Calculated properties

| crystal | space group | case | measured | method | remark | result |
|---|---|---|---|---|---|---|
| Pb₂SSe | R-3m, rhombohedral | neutral missing Se atom (v_Se), relative to the pure elements, supercell of 28 atoms | - | PET-OMAD-S (machine-learned potential) | - | energy of formation 2.2 eV |
| Ga₃P₂As | P3m1, trigonal | neutral missing Ga atom (v_Ga) (next to 1 As and 3 P), simulation box of 24 atoms | - | PBEsol | - | calculated largest eigenvalue gap in the neighborhood of the Fermi level 1.066 eV; calculated highest occupied to lowest unoccupied eigenvalue gap 0.000 eV |
| MgCdZn₂O₄(010) surface | Amm2, orthorhombic | 8.0 Å thick layer | - | HSE06 | - | ionisation energy 5.5 eV |
| MoReS₂Se₂ | Cm, monoclinic | 2D slab, 2-layer-thick film | - | PBE+D3(BJ) | doubtful | work function Φ 4.0 eV |
| chalcopyrite magnesium silicon nitride | - | neutral Mg-on-Si antisite defect (Mg_Si), simulation box of 32 atoms | - | PBEsol | - | total magnetic moment per cell 2 Bohr magnetons; maximum spin magnetic moment on a single atom 0.231 Bohr magnetons |
| cobalt (Co) | Fm-3m, cubic | (111) slab, 12.0 Å thick layer | Co (Fm-3m): mean surface energy = 2.282 J/m² (high temperature, near melting point) | revPBE | doubtful: it includes the strain energy of another functional's geometry | specific surface energy 2.2 J m-2 |
| Be₂SiGeAs₄ | I-4, tetragonal | - | - | PBE0 | - | calculated largest eigenvalue gap in the neighborhood of the Fermi level 1.867 eV; calculated highest occupied to lowest unoccupied eigenvalue gap 1.867 eV |
| W3Ge2Si4 | C2/m | - | - | MACE-MPA-0 (machine-learned potential) | - | volume per atom 14 Å^3/atom |
| CdIn2Se4 | P-42m | P substituting for Se, 1 in 16 | - | PBEsol | - | total magnetic moment per cell 0.998 Bohr magnetons; maximum spin magnetic moment on a single atom 0.293 Bohr magnetons |
| Pt₄BiSb₇ | R3, rhombohedral | - | - | r²SCAN | - | formation energy per atom -0.5 eV atom⁻¹ |
| YSc2AlN4 | R3m | - | - | PBEsol | - | calculated highest occupied to lowest unoccupied eigenvalue gap 0.092 eV |
| In₄Al₄P₄SbAs₃ | R3m, rhombohedral | - | - | PET-MAD-S 1.6 (machine-learned potential) | - | volume per atom 25 Å^3/atom |
| wurtzite MgSe | P63mc | - | - | PET-OMAD-S (machine-learned potential) | - | volume per atom 26 Å^3/atom |
| In₄GaP₃As₂ | Cm, monoclinic | neutral P-on-As antisite defect (P_As) (next to 4 In), relative to the pure elements, supercell of 30 atoms | - | MACE-MPA-0+D3(BJ) (machine-learned potential) | - | energy of formation -0.1 eV |
| TiNb2TaC4 | P2/m | - | - | PBEsol | - | D(E) averaged from about 0.4 eV below to about 0.4 eV above EF 0.335 states/eV per atom |
| PbZrBr₆ | P312, trigonal | 2D slab, 3-layer-thick film | - | r2SCAN+D3(BJ) | - | cleavage energy 0.2 J m-2 |